{"compound": "LiGaSe₂ (LGSe)", "space_group": "Ibam", "method": "LDA", "remark": "doubtful: it includes the strain energy of another functional's geometry", "formation energy [eV per atom]": -0.81}
{"compound": "GdCoIn₅", "space_group": "P4/mmm", "method": "PET-OMat-S (machine-learned potential)", "formation energy [eV per atom]": -0.28}